Computed values

Q: What does DFT-PBE give for a 2D form of ordered In₀.₅Ga₀.₅S (+3% uniaxial strain in its plane, at right angles to a shortest lattice vector)?
A: The computed smallest direct gap is 1.821 eV.

Task: estimate the HSE06@PBE result for Nb₂O₅ [No. 55].
Answer: computed smallest direct gap 4.437 eV
Measurements on Nb2O5 (orthorhombic, Pbam) find a band gap of 3.5 eV.